formula & symmetry & case & method & remark & result \\
\hline
NH2NH(ads) on Rh(211) with an initial EtCp coverage of 1.7 per nm² & - & 1.78 nm² cell & RPBE//rev-vdW-DF2 & the same calculation in rev-vdW-DF2 missed its lab check on clean surfaces; the clean surface was searched harder than the layer; the clean surface's cell may differ in width & change in adsorption energy from the clean surface (positive if weaker) 0.11 eV \\
amorphous oxide of In and Ga in the atomic ratio 1:2 & - & O atom (neighbours Ga at 1.95 Å (which has 5 O), In at 2.14 Å (5 O), In at 2.23 Å (6 O)), defect-free, quenched sample 5, 1 eV broadening, energy scale calibrated to ZnO's measured peak & r2SCAN with half a core hole & such values missed their lab check; a learned potential made the glass & onset of the O K-edge absorption (where the cross-section reaches 0.25 Mb) 531.21 eV; centroid of the O K-edge absorption (over 528 to 548 eV) 538.52 eV; peak energy of the O K-edge absorption (1st of 2 peaks) 534.5 eV; peak energy of the O K-edge absorption (2nd of 2 peaks) 538.6 eV \\
α-quartz GeO2 & - & F at the O position complexed with an O-site vacancy (F_{O}–V_{O}), in its lowest form at each charge & HSE06 & its two charges lie on unlike sites or axes; not checked against measurements & transition level above the valence band top at a hydrostatic volume change of -1.5% (+1/-1) 4.173 eV; transition level above the valence band top at a hydrostatic volume change of +1.5% (+1/-1) 4.194 eV; transition level above the valence band top at -2% biaxial strain in the (001) plane (+1/-1) 4.166 eV; transition level above the valence band top at +2% biaxial strain in the (001) plane (+1/-1) 4.179 eV; transition level above the valence band top at -1% strain under uniaxial stress along [100] in the most favourable orientation (+1/-1) 4.190 eV; transition level above the valence band top at +1% strain under uniaxial stress along [100] in the most favourable orientation (+1/-1) 4.181 eV \\
amorphous oxide of Ga and Zn in the atomic ratio 1:2 & - & O atom (bonded to 1 Ga and 3 Zn; 3.78 Å from the defect) at an O vacancy holding two H (charge +2; as one H on metal and a hydroxyl; the missing O was bonded to 1 Ga and 3 Zn; nearest metals Ga at 1.7 Å, Zn at 2.1 Å, Zn at 2.3 Å, Zn at 2.9 Å and Ga at 3.4 Å) & HSE06 on r2SCAN geometries & such values missed their lab check; a learned potential made the glass & quadrupole coupling C_Q of ¹⁷O 2.72 MHz \\
regular Si-O bond near the interface of HfO2/nitrided SiO2 on Si(001) & - & 1.4 Å into the amorphous SiO2 from interface 2, the first interface of SiO2 with HfO2, total charge 0, reaction: Si-O + H2 → Si-H + H-O & r2SCAN+rVV10 + transition-state theory with a kT/h prefactor & one path at one site in one model; an end point may not be fully relaxed; not checked against measurements & log10 of the zero-point-corrected reverse rate per second (at 125 °C) 7.6; log10 of the zero-point-corrected reverse rate per second (at 400 °C) 10.0 \\
amorphous InGaZnO4 of low density (5.53 g/cm³) & - & H atom (neighbours In at 1.80 Å (which has 4 O), In at 2.04 Å (3 O); nearest O at 2.82 and 2.86 Å) at an O vacancy holding one H (charge 0; as H on metal; the missing O was bonded to 4 In; nearest metals In at 2.2 Å, In at 2.3 Å, In at 2.6 Å, In at 2.7 Å and Ga at 3.6 Å) & HSE06 on r2SCAN geometries & not checked against measurements; a learned potential made the glass; this form is never the stable one in HSE06 & isotropic ¹H hyperfine coupling 19.3 MHz; principal ¹H hyperfine value (smallest in size) 14.6 MHz; principal ¹H hyperfine value (middle in size) 15.9 MHz; principal ¹H hyperfine value (largest in size) 27.3 MHz \\
elementary step Si2Cl6* → SiCl2SiCl3* + Cl* on the Si termination of NiSi2(111) at 15.6 nm⁻² Ni precoverage & - & 1.15 nm² cell & harmonic transition-state theory on r2SCAN+rVV10//rev-vdW-DF2 & the same calculation in rev-vdW-DF2 missed its lab check on clean surfaces' barriers; the saddle is mainly another motion than the bond's breaking; may be too fast, as any rise to the separated fragments isn't counted & log10 of the forward rate constant in s⁻¹ (200 °C) 11.0; log10 of the forward rate constant in s⁻¹ (300 °C) 11.2; log10 of the forward rate constant in s⁻¹ (400 °C) 11.4; log10 of the reaction probability per collision from the gas (300 °C) 0.0 \\
O vacancy filled by one H in amorphous In2O3 (150-atom simulation cells) & - & charge 0, with H bonded to In at 1.85 Å, In at 2.06 Å, In at 2.34 Å, and 2.38 Å from the nearest O & r2SCAN & a learned potential made the glass & Bader charge of H -0.47 e \\
In-Ga-Zn oxide (amorphous, 3:1:1 metal atomic ratio) & - & O atom (neighbours Ga at 1.86 Å (which has 4 O), In at 2.06 Å (4 O), In at 2.18 Å (6 O)), defect-free, quenched sample 5 & HSE06 ΔSCF on r2SCAN geometries & not checked against measurements; a learned potential made the glass & core-level O 1s binding-energy shift (relative to its element's mean in the defect-free film) 0.09 eV \\
rutile TiO2 & - & Re at the Ti position (Re_{Ti}), net spin 3 μB at charge 0 and 4 μB at charge -1 & HSE06 + one-dimensional multiphonon theory & the spin is unsure; depends on the cell's size; from an extrapolated curve; such values missed their lab check badly, and real capture can be far faster & direct multiphonon capture cross-section at 300 K (electron capture at charge 0) 2.5e-16 cm²; direct multiphonon capture cross-section at 150 K (electron capture at charge 0) 2.2e-16 cm²; direct multiphonon capture cross-section at 450 K (electron capture at charge 0) 2.9e-16 cm²; direct multiphonon capture coefficient at 300 K (electron capture at charge 0) 3.1e-09 cm³/s; activation energy of the capture cross-section near 300 K (electron capture at charge 0) 0.01 eV \\
atomic F adsorbed on Si-terminated PtSi(011) (axes b < a < c) precovered with 12.7 Pt per nm² & - & 1.58 nm² cell & r2SCAN+rVV10//rev-vdW-DF2 & the same calculation in rev-vdW-DF2 missed its lab check on clean surfaces; the surface itself rearranges; the layer has a lower arrangement that the search missed; the layer is metastable & adsorption energy (negative if bound) -4.95 eV \\
In-Ga-Zn oxide (amorphous, 3:1:2 metal atomic ratio) & - & H atom (neighbours In at 1.79 Å (which has 4 O), In at 2.10 Å (5 O); nearest O at 2.51 and 2.58 Å) at an O vacancy holding two H (charge 0; as two H on metals; the missing O was bonded to 4 In; nearest metals In at 2.1 Å, In at 2.2 Å, In at 2.5 Å, In at 2.5 Å and Ga at 3.6 Å) & LAK on r2SCAN geometries & such values missed their lab check, which had only other elements; a learned potential made the glass & quadrupole coupling C_Q of ²H 0.056 MHz; field-gradient asymmetry η 0.27 \\
amorphous In-Zn oxide (In:Zn = 1:2) & - & In atom (bonded to 5 O and 1 H; to 6 O without the defect; 1.96 Å from the defect) at an O vacancy holding one H (charge -1; as H on metal; the missing O was bonded to 2 In and 2 Zn; nearest metals Zn at 1.9 Å, In at 2.1 Å, In at 2.3 Å, Zn at 2.7 Å and Zn at 3.2 Å) & r2SCAN & not checked against measurements; a learned potential made the glass; it may ionize in a larger cell; metals trap two of the electrons, and in HSE06 such forms are almost never as stable as charge +1; without the cell's charged background, about 0.2 eV higher per unit of positive charge; with the core hole its sign may differ & initial-state In 1s binding-energy shift (relative to its element's mean in the defect-free film) 0.55 eV; initial-state In 1s binding-energy shift (relative to the same atom without the defect) 0.34 eV \\
4H-SiC & P63mc & As on Si's site next to Cl on C's site, in its lowest form at each charge & HSE06 & not checked against measurements & relaxation volume (charge +1, Fermi level at the valence band top) 15.8 Å³; relaxation volume (charge +1, Fermi level at the conduction band bottom) 16.2 Å³; slope of the formation energy with tensile biaxial strain in the (001) plane (charge +1, Fermi level at the valence band top) -420 meV/%; slope of the formation energy with tensile strain under uniaxial stress along [100] (charge +1, Fermi level at the valence band top, minimum over orientations) -175 meV/%; slope of the formation energy with tensile strain under uniaxial stress along [100] (charge +1, Fermi level at the valence band top, maximum over orientations) -149 meV/% \\
Hf0.5Zr0.5O2/SiO2 gate stack on Si(001) & - & Si atom (bonded to 1 H at 1.72 Å and 4 Si at 2.33 to 2.52 Å; bonded to the added H; 7.4 Å into the Si from the Si/SiO2 interface at the channel's upper face) at interstitial H (charge -1; 7.4 Å into the Si from the Si/SiO2 interface at the channel's lower face) in a stack & PBEsol ΔSCF on HSE06 geometries & atoms' shifts narrowly missed their lab check; one small model of the interface; the frozen core made Si's shifts 12% too large in test molecules & core-level Si 2p binding-energy shift (relative to the same atom without the defect) -0.39 eV; initial-state part of the Si 2p shift (relative to the same atom without the defect) -0.40 eV; final-state (screening) part of the Si 2p shift (relative to the same atom without the defect) 0.01 eV \\
tetragonal intermetallic TaAl3 & I4/mmm, tetragonal & D022 structure, in tension along [111], other stresses relaxed & r2SCAN & past the first instability in r2SCAN & true tensile stress (at 30% tensile strain) 22.2 GPa \\
Be-substituted Pbca Hf0.5Zr0.5O2 (antipolar orthorhombic), Be/(all cations) = 3.12%, compensating O vacancy site fraction = 1.56% & - & clamped to the polar phase's (111) plane at -2% biaxial strain, in its own lowest orientation, one quasi-random Zr16Hf15BeO63 cell & HSE06 on r2SCAN+rVV10 geometries & not checked against measurements & energy relative to the polar Pca21 film -12.7 meV per formula unit \\
Zr(CH3)CpCl2 adsorbed on Al-terminated D023-ZrAl3(110) & - & - & optB88-vdW//rev-vdW-DF2 & the same calculation in rev-vdW-DF2 missed its lab check & formation energy (against Zr(s), CH4(g), HCl(g) and H2(g)) 0.61 eV \\
β-Si3N4(0001) with 6.0 × 10¹⁴ NH2/cm² and 6.0 × 10¹⁴ NH/cm² & - & etch step (*N)2(*NH)Si(CH3) + HF(g) → (*N)2(*NH)SiF + CH4(g) (HF replacing CH3), 1.50 nm² cell & transition-state theory on HSE06-D3(BJ)//r2SCAN+rVV10 with a ωB97M-V cluster correction & r2SCAN+rVV10 missed its lab check on barriers; a higher saddle may lie on the way & log10 of the rate of crossing the barrier in s⁻¹ (from the gas at 1 Torr, per free site, 250 °C) -11.8; log10 of the rate of crossing the barrier in s⁻¹ (from the gas at 1 Torr, per free site, 600 °C) -5.7; log10 of the rate constant of crossing the barrier in s⁻¹ (from the adsorbed state, 25 °C) -24.9; log10 of the rate constant of crossing the barrier in s⁻¹ (from the adsorbed state, 250 °C) -8.5; log10 of the rate constant of crossing the barrier in s⁻¹ (from the adsorbed state, 600 °C) 0.3 \\
amorphous oxide of Ga and Zn in the atomic ratio 2:1 & - & O atom (bonded to 2 Ga and 1 Zn; 2.88 Å from the defect) at interstitial H (charge -1; as H on metal; nearest metals Ga at 1.6 Å, Ga at 2.7 Å, Zn at 2.8 Å, Zn at 3.0 Å and Ga at 3.0 Å) & r2SCAN & such values missed their lab check; a learned potential made the glass; usually not the lowest form at this charge; includes a lasting rearrangement of the glass & quadrupole coupling C_Q of ¹⁷O -3.41 MHz; field-gradient asymmetry η 0.67 \\
amorphous HfO2 surface with F at an areal density of 6.7 atoms/nm² & - & In atom (bonded to 3 C, and to O of the surface) of intact adsorbed InMe3, coverage 0.84 per nm² & HSE06 ΔSCF on r2SCAN+rVV10 geometries & not checked against measurements; one small patch, and a learned potential made the glass; the surface is metastable, as it has a lower form & core-level In 3d5/2 binding-energy shift (relative to In bonded to 3 C in gaseous InMe3) -0.49 eV \\
the gas-phase oxidative addition Rh(C2H4)(acac) + CH3OH → RhH(C2H4)(CH3O)(acac) & - & acac: acetylacetonate & r2SCAN-D4//ωB97X-D3(BJ) & the same calculation in ωB97M-V missed its lab check on activation energies & activation enthalpy at 298 K (from separated reactants, singlet path) -32.6 kJ/mol \\
diamond cubic Si & - & Ge substitutional complexed with an interstitial N atom (Ge_{Si}–N_{i}), net spin 1 μB at charge 0 and 0 μB at charge -1, in a metastable form at charge 0 & DD-r2SCAN & such values missed their lab check & vertical emission energy if radiative (electron capture at charge 0) 0.67 eV; vertical photoionization energy (electron release from charge -1) 0.93 eV; vertical emission energy if radiative (hole capture at charge -1) 0.21 eV; vertical photoionization energy (hole release from charge 0) 0.48 eV \\
a single Zn adatom on monolayer h-BN & - & - & r2SCAN+rVV10 & this method missed its lab check on barriers; a barrier under about 0.01 eV isn't resolved & hopping diffusion barrier in the easiest direction 0.004 eV \\
the reaction Ni(tmeda)Cl2* + Al(CH3)2* → Ni(tmeda)Cl* + Al(CH3)2Cl* on Ni(111) & - & tmeda: tetramethylethylenediamine & harmonic transition-state theory on RPBE//rev-vdW-DF2 & the path may rise further; only an estimate, as no saddle converged & log10 of the forward rate constant in s⁻¹ (200 °C, per site at unit coverages) 12.7; log10 of the forward rate constant in s⁻¹ (300 °C, per site at unit coverages) 12.7; log10 of the forward rate constant in s⁻¹ (400 °C, per site at unit coverages) 12.7 \\
α-Al2O3 & R-3c & Y on Al's site next to a vacancy of O, charge -1, spin 1/2, about C1 symmetry, nucleus: Al with 5 O at 1.87 to 2.05 Å, 3.03 Å from the atom with the most spin & HSE06 & - & quadrupole coupling eQVzz/h of ²⁷Al -5.24 MHz; field-gradient asymmetry η 0.10; net spin on the atom (in its Voronoi cell) -0.016 electrons; net s spin on the atom (in its PAW sphere) -0.009 electrons; net p spin on the atom (in its PAW sphere) -0.008 electrons; net d spin on the atom (in its PAW sphere) 0.001 electrons \\
wurtzite ZnS with Cd on 4.17% of the cation sites & - & stress-free, one quasi-random Zn46Cd2S48 cell & LDA & not checked against measurements & electromechanical coupling kt² 0.3 % \\
CH3N(CH2)CH2CH2N(CH3)CH3(ads) → CH3N(CH3)CH2CH2NCH3(ads) + CH2(ads) on NiAl(100) with Al termination & - & - & harmonic transition-state theory on RPBE//rev-vdW-DF2 & the program warned about an electronic state & log10 of the forward rate constant in s⁻¹ (200 °C) 4.7; log10 of the forward rate constant in s⁻¹ (300 °C) 6.4; log10 of the forward rate constant in s⁻¹ (400 °C) 7.5; log10 of the backward rate constant in s⁻¹ (300 °C, per site at unit coverages) -5.0 \\
(10-10) surface of AlN with one OH group bound to each outermost aluminum atom and one hydrogen atom to each outermost nitrogen atom & - & F atom (in F6W; bonded to W, and to Al of the surface; one of 2 alike) of reacted WF6 (turned into F6OW (with O from the slab, on Al)), coverage 1.08 per nm² & PBEsol ΔSCF on r2SCAN+rVV10 geometries & not checked against measurements; the surface is metastable, as it has a lower form; other products may be lower & core-level F 1s binding-energy shift (relative to F bonded to W in gaseous WF6) -2.91 eV \\
In-Ga-Zn oxide (amorphous, 1:1:2 metal atomic ratio) & - & O atom (neighbours In at 2.04 Å (which has 5 O), In at 2.12 Å (6 O), In at 2.23 Å (6 O), Zn at 2.25 Å (5 O); 3.05 Å from the defect) at an O vacancy (charge +2; the missing O was bonded to 2 In, 1 Ga and 1 Zn; nearest metals In at 2.3 Å, Zn at 2.5 Å, Ga at 2.8 Å, In at 2.8 Å and Ga at 3.0 Å) & LAK with a full core hole on r2SCAN geometries & such values missed their lab check; a learned potential made the glass & shift of the onset of the O K-edge absorption (relative to the same atom without the defect) -0.44 eV; shift of the centroid of the O K-edge absorption (relative to the same atom without the defect) 0.05 eV \\
bare InP(110) & - & surface P atom (bonded to In, and to F and Cl of the adsorbate; 1.8 Å above the adsorbate-free surface's top heavy atom) beside reacted ClF3 (split into Cl (on In and P), 2 × F (on In) and F (on P)), coverage 0.68 per nm² & r2SCAN ΔSCF on r2SCAN+rVV10 geometries & its lab check passed, but had no case like this; other products may be lower & initial-state part of the P 2p3/2 shift (relative to the substrate's own line) 2.28 eV \\
amorphous oxide of In and Ga in the atomic ratio 1:5 & - & O atom (bonded to 3 Ga at 1.86 to 2.03 Å), defect-free, quenched sample 6 & r2SCAN with semicore states & such values missed their lab check; a learned potential made the glass & quadrupole coupling C_Q of ¹⁷O 4.12 MHz \\